| Compound | Symmetry | Case | Functional | Remark | Result |
|---|---|---|---|---|---|
| InB3Sb2As2 | Amm2 | - | r²SCAN | - | density of states within about 0.2 eV of the Fermi level 0.165 states/eV per atom |
| Pb3MgS2Se2 | R-3m | - | LDA | - | energy of formation -0.74 eV per atom |
| HfZr2N | C2 | +1% uniaxial strain along [100] | PBEsol | - | lowest optical phonon at the zone centre (negative if imaginary) 87.44 cm⁻¹ |
| Zr3Te2S2Se2 | Cm | - | r2SCAN+rVV10 | - | density 5.173 g/cm³; mean distance to the nearest neighbour 2.658 Å; lattice constant a 14.41 Å; lattice constant b 3.796 Å; lattice constant c 9.214 Å; β of the conventional cell 107.0 ° |
| Ag7Al | Fm-3m | - | HSE06 | - | density of states within about 0.2 eV of the Fermi level 0.167 states/eV per atom |
| Au2SbAsS4 | P1 | -3% biaxial strain in the (010) plane | r²SCAN | - | energy relative to the unstrained cell 4.328 meV/atom; mean in-plane stress, positive in tension -0.909 GPa |
| Ca3CoC4 | C2/m | -1% biaxial strain parallel to (100) | PET-OMat-S (machine-learned potential) | doubtful: it relaxed to a cell whose proportions differ from the given one's by over 8% | lowest optical phonon at the zone centre (negative if imaginary) 99.94 cm⁻¹ |
| WSi2C3 | Imm2 | +1.5% axial strain in the [001] direction | r²SCAN | - | longest distance from Si to its first shell of neighbours 1.906 Å; mean transverse strain -0.455 % |
| ZrAgZn2 | F-43m | - | PBEsol | - | volume 16.5 Å³ per atom |
| W2Co3Al | Cmmm | - | EAM (force field) | - | volume 13.7 Å³ per atom |
| ZrPtSSe3 | P3m1 | +1.5% biaxial strain parallel to (0001) | rVV10 | doubtful: the gap is so narrow that the bands may be crossed or inverted | computed smallest direct gap 0.592 eV |
| RbScTe2 | P6_3/mmc | +1.6% biaxial strain parallel to (0001) | HSE06 | - | computed band gap 1.81 eV |
| K3ClBr2 | P-3m1 | at a pressure of 2 GPa | PBEsol | - | lowest optical phonon at the zone centre (negative if imaginary) 69.25 cm⁻¹; mean electronic relative permittivity 2.668; long-wavelength refractive index (mean over directions) 1.633; birefringence (extraordinary less ordinary index) -0.003 |
| GaAl2BP4 | R3m | -2.4% biaxial strain parallel to (0001) | PET-OMat-S (machine-learned potential) | - | energy relative to the unstrained cell 12.82 meV/atom; mean in-plane stress, positive in tension -4.754 GPa |
| Te2P2S | R-3m | - | r2SCAN+D3(BJ) | - | mean electron mass 0.10 electron masses |
| Ti3Pd2 | I4/mmm | - | HSE12s | - | computed band gap 0.00 eV |
| NiZn5 | R32 | - | PBEsol | - | density of states within about 0.2 eV of the Fermi level 0.321 states/eV per atom |
| ordered Si0.5Sn0.25Ge0.25 | Cc | +2% axial strain in the [001] direction | LAK | - | computed smallest direct gap 1.136 eV |
| Hf2TiZr6Ag3 | Cmmm | - | r²SCAN | without LO-TO splitting | top optical phonon 206 cm⁻¹ |
| half-Heusler VNiSb | - | at a pressure of 2.5 GPa | PBEsol | - | density of states within about 0.2 eV of the Fermi level 0.992 states/eV per atom; mean Fermi velocity 1.151 10⁵ m/s; spin polarisation near the Fermi level 85.02 %; largest spin moment on one atom 1.716 μB |
| skippenite (Bi2Se2Te) | R-3m | -0.75% biaxial strain parallel to (0001) | PET-OMat-S+D3(BJ) (machine-learned potential) | - | energy relative to the unstrained cell 0.582 meV/atom; mean in-plane stress, positive in tension -0.431 GPa |
| Cd9Li | P4/mmm | - | r²SCAN | - | density of states within about 0.2 eV of the Fermi level 0.323 states/eV per atom |
| MgPtH4 | Immm | - | HSE06 | - | density of states within about 0.2 eV of the Fermi level 0.037 states/eV per atom |
| CsCdInBr2Cl4 | C2 | - | PET-OMat-S (machine-learned potential) | - | lowest optical phonon at the zone centre (negative if imaginary) 26.39 cm⁻¹ |